DFT results

[r2SCAN+U] Mg6MnO8Zn (P4/mmm, no. 123): bulk modulus = 167 GPa
[r²SCAN] AsLaO3 (R3m, no. 160): nearest neighbours (As–O) = 1.79 Å, nearest neighbours (La–O) = 2.34 Å
[r²SCAN] Sr2Pt4InSb3 (P-4m2): electrons per atom (filled shells, Sb 5s) = 1.6, band centre from the Fermi level (filled shells, Sb 5s) = -10.17 eV, electrons per atom (filled shells, Sb 5p) = 3.6, band centre from the Fermi level (filled shells, Sb 5p) = -3.96 eV
[r²SCAN] Y4CoPt3 (Pmm2): nearest neighbours (Co–Pt) = 2.63 Å, nearest neighbours (Pt–Pt) = 2.85 Å, nearest neighbours (Y–Pt) = 2.90 Å